DFT results

crystal, symmetry, case, theory, remark, result
"antipolar HfO2 (orthorhombic, Pbca, No. 61) with cation-site occupancies of 6.25% Al and 3.12% Ti and a compensating O-site vacancy fraction of 1.56%", -, "unstressed, disorder represented by a single Hf29Al2TiO63 quasirandom cell", HSE06 on r2SCAN+rVV10 geometries, not checked against measurements, "shift of the highest occupied level from its position in the polar Pca2_1 phase, using anion alignment 0.00 eV; CBM position referenced to the CBM of the polar Pca21 phase, using anion alignment -0.35 eV"
antiperovskite Sc3TlC, -, at the r2SCAN equilibrium geometry, PBEsol, "its Fermi surface is small, so slight doping could change this greatly", average Fermi velocity 1.77 ×10⁵ m/s
a-Ta2O5 with an OH site density of 4.7 sites/nm², -, "bis(ethylcyclopentadienyl)ruthenium adsorbed on a full inhibitor layer of bis(dimethylamino)dimethylsilane (bound by SiMe2(NMe2)2 + H* → SiC4H12N* + C2H7N; 3.1 per nm²), lateral cell area: 1.27 nm²", transition-state theory on ωB97M-V//r2SCAN+rVV10, not checked against measurements; one patch of a glass that a learned potential made; the slab has a lower form; with estimated vibrations, decadic logarithm of the molecular desorption rate constant in s⁻¹ at 150 °C 10.7; decadic logarithm of the molecular desorption rate constant in s⁻¹ at 250 °C 12.2
gas-phase ligand-exchange reaction GaF3 + Al(CH3)3 → Ga(CH3)F2 + Al(CH3)2F, -, -, ωB97X-D3(BJ), -, "Ga–F bond distance (reacting bond, first reactant) 1.73 Å; MBO of the reacting Ga–F bond in reactant 1 1.06; Hirshfeld charge q_Ga in reactant 1 0.83 e; internuclear distance of the reacting Al–C bond in the second reactant 1.96 Å; Mayer bond order in reactant 2 of the Al–C bond involved in the reaction 1.05; q_Hirshfeld(Al) in reactant 2 0.59 e"
"Mo(110), with half a layer of O in threefold hollows (2×1), after adsorbing 3.6 F per nm²", -, 1.12 nm² cell, rev-vdW-DF2//r2SCAN+rVV10, r2SCAN+rVV10 missed its lab check on level shifts, "WF 5.84 eV; work-function difference, modified minus unmodified surface 0.51 eV"
"H-covered Si(001)-2×1, with its top layer of Ge", -, "reaction H* + H* → H2(g) (recombinative desorption) with one atom from each of two neighbouring top atoms that aren't dimerised (GeH-H and GeH-H), 2.36 nm² cell", transition-state theory on r2SCAN+rVV10, this method missed its lab check on barriers; a lower path may exist, base-10 logarithm of the barrier-crossing rate constant in s⁻¹ at 400 °C -2.4; base-10 logarithm of the barrier-crossing rate constant in s⁻¹ at 600 °C 1.5; base-10 logarithm of the barrier-crossing rate constant in s⁻¹ at 800 °C 3.9; base-10 logarithm of the barrier-crossing rate constant in s⁻¹ at 1000 °C 5.5
ferroelectric LiNbO3, R3c, Si on O's site, r2SCAN, -, silicon Bader net charge at a total defect charge of +6 3.32 e; silicon Bader net charge at a total defect charge of +4 2.72 e; silicon Bader net charge at a total defect charge of +2 2.03 e; silicon Bader net charge at a total defect charge of 0 1.10 e
amorphous InGaZnO4 quenched at 3 K/ps, -, "O atom (bonded to 1 In, 1 Ga and 1 Zn; 3.81 Å from the defect) at an O vacancy holding two H (charge +2; as one H on metal and a hydroxyl; the missing O was bonded to 2 In, 1 Ga and 1 Zn; nearest metals Ga at 1.9 Å, Zn at 2.1 Å, In at 2.3 Å, In at 2.5 Å and Zn at 3.3 Å)", LAK on r2SCAN geometries, such values missed their lab check; a learned potential made the glass, ¹⁷O quadrupolar coupling constant C_Q -2.93 MHz